Computed values

orthorhombic Mo3ReS6Te2 (Pmm2, orthorhombic), Cl dopant on a S site (site 2 of 3), 16.7% Cl
functional: rVV10
density of states within about 0.4 eV of the Fermi energy: 0.312 states/eV per atom

tetragonal MnGaGe (P4/nmm, tetragonal)
functional: PBEsol+DMFT
largest lasting magnetic moment of any d shell in the paramagnetic regime: 2.475 μB
max. d-shell μ_inst: 2.944 μB